[r2SCAN-D4//ωB97X-D3(BJ)] entrance-channel complex of the gas-phase SiH(CH3)3 + BH3 → SiH2(CH3)2 + BH2CH3 exchange reaction, singlet spin state (remark: not checked against measurements): enthalpy at 298 K relative to the separated reactants = -77.1 kJ/mol
[RPBE//rev-vdW-DF2] loss of one H atom from adsorbed AlH(CH3)2Br to the Al/Sc-terminated Al3Sc(111) surface, leaving Al(CH3)2Br* and H* (remark: only an estimate, as no saddle converged): activation barrier from the adsorbed reactant = 0.06 eV